DFT results

Crystal	Symmetry	Theory	Result
La₂Ga₂Sn	No. 127	r²SCAN	imaginary part of the interband dielectric function at 0.5 eV 56; imaginary part of the interband dielectric function at 0.75 eV 45; imaginary part of the interband dielectric function at 1 eV 50; imaginary part of the interband dielectric function at 1.25 eV 36; imaginary part of the interband dielectric function at 1.5 eV 28; imaginary part of the interband dielectric function at 2 eV 26
Ca₂InSi₂	No. 65	r²SCAN	imaginary part of the interband dielectric function at 3 eV 14; imaginary part of the interband dielectric function at 5 eV 5.0